Computed values

ZnO, vacancy–N complex (V_O–N_O), charge +2, spin 1/2, about Cs symmetry, nucleus: O with 4 Zn at 1.89 to 2.01 Å, 3.24 Å from the atom with the most spin, mean of 2 alike by r²SCAN on HSE06 geometries => oxygen-17 quadrupole coupling constant (QCC) -1.02 MHz, local spin population from Voronoi analysis 0.015 electrons
clean (110) facet of W, methoxo(methyl)bis(methylcyclopentadienyl)hafnium adsorbed on a full inhibitor layer of bis(dimethylamino)dimethylsilane (bound by SiMe2(NMe2)2 → SiC4H12N* + C2H6N*; 1.3 per nm²), 1.48 nm² cell, gas at 10 Pa by transition-state theory on rev-vdW-DF2//r²SCAN+rVV10 (remark: not checked against measurements; with estimated vibrations) => log10 of the equilibrium fractional coverage by the intact molecule at 250 °C, ignoring reactions -9.3
dissociative electron attachment to gas-phase RhOI2 yielding RhI2⁻ + O by ωB97M-V//ωB97X-D3(BJ) (remark: not checked against measurements; unsure, as CCSD(T) disagrees) => thermodynamic threshold (T = 0 K) -0.42 eV
amorphous InGaZnO4 cooled from the melt at 3 K/ps, Zn atom (bonded to 4 O; 2.96 Å from the defect) at an O vacancy holding two H (charge +2; as one H on metal and a hydroxyl; the missing O was bonded to 2 In and 1 Ga; nearest metals Ga at 1.9 Å, In at 2.0 Å, In at 2.3 Å, Ga at 3.3 Å and Zn at 3.6 Å) by LAK on r²SCAN geometries (remark: such values missed their lab check; a learned potential made the glass) => ⁶⁷Zn C_Q 32.1 MHz
Me-amd adsorbed on Al/Sc-terminated Al3Sc(111), Me-amd: N,N'-dimethylacetamidinate by RPBE//rev-vdW-DF2 (remark: the same calculation in rev-vdW-DF2 missed its lab check) => E_f [CH4(g)/NH3(g)/H2(g) reference] 5.03 eV
amorphous Si3N4 film surface with NH2 and NH site densities of 4.3 and 4.3 nm⁻², respectively, tricarbonyl(2,3-dimethylbutadiene)ruthenium adsorbed on a full inhibitor layer of butanal (bound by butanal → C4H8O*; 0.9 per nm²), 1.16 nm² cell by r²SCAN+rVV10 (remark: not checked against measurements; one patch of a glass that a learned potential made; the slab has a lower form) => E_ads of the molecule (negative = bound) -0.79 eV
gas-phase DEA pathway of WCl(NH2) with WCl⁻ as the ionic fragment and NH2 as the neutral fragment by r²SCAN-D4//ωB97X-D3(BJ) (remark: not checked against measurements; a ground state's spin is unsure) => thermodynamic threshold (T = 0 K) 2.80 eV
formation of HBr and Si(OH)(SiH3)3 from H2O and SiBr(SiH3)3 in aqueous solution, undissociated molecules at 1 mol/L in pure water, no explicit solvent by ωB97M-V/C-PCM//B3LYP-D4 (remark: checked against only a few measurements) => Gibbs free energy change for the reaction at 25 °C 20.0 kJ mol⁻¹
additional nickel atom in the amorphous Al2O3 matrix, charge 0, mean over cells by DD-PBE0 on r²SCAN geometries (remark: not checked against measurements; a learned potential made the glass; an electronic state is unsure) => ΔE‡ for 10 Å migration from the lowest-energy site 2.05 eV
interfacial P in the Ru(0001)/Ti-TiN(111) coincidence interface (Ti-terminated TiN), substituting for Ru 1.2 Å from the interface plane, one solute atom per 1.01 nm², matched at 16:13 surface cells, rotated by 13.9°, TiN strained by 0.3% and 0.3% by DFT (r2SCAN) (remark: not checked against measurements; an idealized interface, with no sites tried inside the TiN) => segregation energy relative to a substitutional site in bulk Ru (negative = favorable segregation) -1.39 eV
a-In–Ga–Zn–O with cation ratio In:Ga:Zn = 1:4:1, Zn atom (bonded to 4 O at 1.94 to 2.08 Å), defect-free, quenched sample 2 by DFT (r2SCAN) (remark: such values missed their lab check; a learned potential made the glass) => ⁶⁷Zn C_Q 17.9 MHz, η (EFG) 0.85
perovskite polymorph of CaHfO3, (001) film at -1% biaxial strain, space group P21/m by r²SCAN+rVV10 (remark: not checked against measurements) => effective coordination number (ECN) of hafnium 6, largest deviation of Hf from its ideal lattice site 0.00 Å, largest deviation of O from its ideal lattice site 0.64 Å